formula & symmetry & case & functional & result \\
\hline
Mg$_{4}$SnSiO$_{8}$ & P2/m, no. 10 & at 6 gigapascals & GGA-PBE & computed min. direct gap 3.696 eV \\
GaAlPSb & Pmm2, no. 25 & - & GGA-PBEsol & a-axis lattice constant 4.087 Å; b 4.093 Å; c-axis length 5.806 Å; theoretical density 4.264 g/cm^3; average nearest-neighbor distance 2.462 Å \\